Calculations on an In atom (bonded to 5 O; to 6 O without the defect; 2.51 Å from the defect) at an O vacancy (charge +2; the missing O was bonded to 1 In, 1 Ga and 2 Zn; nearest metals Zn at 2.2 Å, In at 2.5 Å, Ga at 2.7 Å, Zn at 3.0 Å and In at 3.5 Å) in a-InGaZnO4 model prepared by cooling at 3 K/ps with r2SCAN (remark: not checked against measurements; a learned potential made the glass; includes a lasting rearrangement of the glass; without the cell's charged background, about 0.2 eV higher per unit of positive charge; with the core hole its sign may differ) yield an initial-state In 1s binding-energy shift (relative to its element's mean in the defect-free film) of 0.52 eV and an initial-state In 1s binding-energy shift (relative to the same atom without the defect) of -0.02 eV.